DFT results

crystal & symmetry & theory & remark & result \\
\hline
W₂SeS₃ & Pm, monoclinic & r2SCAN+rVV10 & - & second-order elastic constant C46 -3.7 GPa \\
Fe₁₃Si₂ & P-1, triclinic & r²SCAN & - & second-order elastic constant C11 290 GPa; second-order elastic constant C12 123 GPa; second-order elastic constant C13 114 GPa; second-order elastic constant C22 266 GPa; second-order elastic constant C23 107 GPa; second-order elastic constant C33 296 GPa \\
SrCF & C2/m, monoclinic & r²SCAN & - & second-order elastic constant C44 11.6 GPa; second-order elastic constant C55 38.8 GPa; second-order elastic constant C66 24.4 GPa; second-order elastic constant C15 -11.1 GPa; second-order elastic constant C25 -2.3 GPa; second-order elastic constant C35 -10.0 GPa \\
MoScMg₂O₆ & P1, triclinic & r2SCAN+U & - & second-order elastic constant C45 0.4 GPa; second-order elastic constant C46 -3.6 GPa; second-order elastic constant C56 5.3 GPa \\
α-WLa₂O₆ & - & r²SCAN & - & second-order elastic constant C44 43.7 GPa; second-order elastic constant C55 59.8 GPa; second-order elastic constant C66 40.9 GPa \\
ZnMg₂F₆ & Pnnm, orthorhombic & r²SCAN & - & second-order elastic constant C11 70.5 GPa; second-order elastic constant C12 42.9 GPa; second-order elastic constant C13 55.3 GPa; second-order elastic constant C22 169 GPa; second-order elastic constant C23 54.5 GPa; second-order elastic constant C33 146 GPa \\
Ca8Mn3N8 & C2/m & r²SCAN & - & second-order elastic constant C44 51.5 GPa; second-order elastic constant C55 41.6 GPa; second-order elastic constant C66 48.6 GPa; second-order elastic constant C15 6.0 GPa; second-order elastic constant C25 -4.4 GPa; second-order elastic constant C35 7.6 GPa \\
BaSn & Cmcm & r²SCAN & - & second-order elastic constant C11 58.0 GPa; second-order elastic constant C12 20.2 GPa; second-order elastic constant C13 19.0 GPa; second-order elastic constant C22 51.6 GPa; second-order elastic constant C23 15.0 GPa; second-order elastic constant C33 57.4 GPa \\
CClF₃ & Cmc2₁, orthorhombic & r2SCAN+rVV10 & - & second-order elastic constant C11 15.9 GPa; second-order elastic constant C12 1.7 GPa; second-order elastic constant C13 6.3 GPa; second-order elastic constant C22 23.0 GPa; second-order elastic constant C23 5.2 GPa; second-order elastic constant C33 16.4 GPa \\
C₈H₈N₂Na₂O₁₄U & P-1, triclinic & r2SCAN+U & - & second-order elastic constant C11 43.4 GPa; second-order elastic constant C12 29.4 GPa; second-order elastic constant C13 23.0 GPa; second-order elastic constant C22 54.1 GPa; second-order elastic constant C23 18.7 GPa; second-order elastic constant C33 57.9 GPa \\
Y₂O₂Se & P-3m1, trigonal & r²SCAN & - & second-order elastic constant C11 198 GPa; second-order elastic constant C12 81.8 GPa; second-order elastic constant C13 73.3 GPa; second-order elastic constant C33 207 GPa; second-order elastic constant C44 78.7 GPa; second-order elastic constant C14 2.0 GPa \\
ScCd₂SbO₆ & R3, rhombohedral & r²SCAN & - & second-order elastic constant C15 -4.0 GPa \\
MgSr₂N₂ & Ibam, orthorhombic & r²SCAN & elastically unstable & second-order elastic constant C11 119 GPa; second-order elastic constant C12 74.9 GPa; second-order elastic constant C13 44.2 GPa; second-order elastic constant C22 170 GPa; second-order elastic constant C23 40.2 GPa; second-order elastic constant C33 122 GPa \\
AlTaTi₂C₂ & P6₃/mmc, hexagonal & r²SCAN & - & second-order elastic constant C11 369 GPa; second-order elastic constant C12 93.1 GPa; second-order elastic constant C13 99.9 GPa; second-order elastic constant C33 309 GPa; second-order elastic constant C44 141 GPa \\
MoYSi & Pnma, orthorhombic & r²SCAN & - & second-order elastic constant C11 230 GPa; second-order elastic constant C12 105 GPa; second-order elastic constant C13 63.4 GPa; second-order elastic constant C22 165 GPa; second-order elastic constant C23 79.7 GPa; second-order elastic constant C33 219 GPa \\
FeTi₂Ge₂ & P4/mbm, tetragonal & r²SCAN & - & second-order elastic constant C11 232 GPa; second-order elastic constant C12 76.5 GPa; second-order elastic constant C13 109 GPa; second-order elastic constant C33 214 GPa; second-order elastic constant C44 117 GPa; second-order elastic constant C66 101 GPa \\
orthorhombic perovskite VNaF₃ & - & r2SCAN+U & - & second-order elastic constant C44 20.1 GPa; second-order elastic constant C55 47.5 GPa; second-order elastic constant C66 27.9 GPa \\
C₁₈H₁₀F₂N₂O₄ & P-1, triclinic & r2SCAN+rVV10 & - & second-order elastic constant C44 16.1 GPa; second-order elastic constant C55 6.4 GPa; second-order elastic constant C66 4.7 GPa; second-order elastic constant C14 -0.3 GPa; second-order elastic constant C15 1.6 GPa; second-order elastic constant C16 1.8 GPa \\
AlYGe & Cmcm, orthorhombic & r²SCAN & - & second-order elastic constant C11 173 GPa; second-order elastic constant C12 58.9 GPa; second-order elastic constant C13 32.1 GPa; second-order elastic constant C22 153 GPa; second-order elastic constant C23 40.3 GPa; second-order elastic constant C33 201 GPa \\
Pd₆LuNaO₈ & Pm-3, cubic & r²SCAN & - & second-order elastic constant C11 293 GPa; second-order elastic constant C12 127 GPa; second-order elastic constant C44 37.3 GPa \\
AgPt₃Sr₄ & Pmm2, orthorhombic & r²SCAN & - & second-order elastic constant C44 29.3 GPa; second-order elastic constant C55 21.3 GPa; second-order elastic constant C66 29.7 GPa \\
W₂O₂Te₃Se₄Cl₈ & Cc, monoclinic & r2SCAN+U+rVV10 & - & second-order elastic constant C11 31.8 GPa; second-order elastic constant C12 8.8 GPa; second-order elastic constant C13 12.4 GPa; second-order elastic constant C22 34.8 GPa; second-order elastic constant C23 16.4 GPa; second-order elastic constant C33 61.0 GPa \\
TiRhCa₂O₆ & P2₁/c, monoclinic & r²SCAN & - & second-order elastic constant C11 282 GPa; second-order elastic constant C12 152 GPa; second-order elastic constant C13 130 GPa; second-order elastic constant C22 297 GPa; second-order elastic constant C23 129 GPa; second-order elastic constant C33 322 GPa \\
BaW₂O₁₂P₂ & P2₁/c, monoclinic & r²SCAN & - & second-order elastic constant C44 37.3 GPa; second-order elastic constant C55 50.0 GPa; second-order elastic constant C66 34.6 GPa; second-order elastic constant C15 -12.1 GPa; second-order elastic constant C25 6.3 GPa; second-order elastic constant C35 -25.3 GPa \\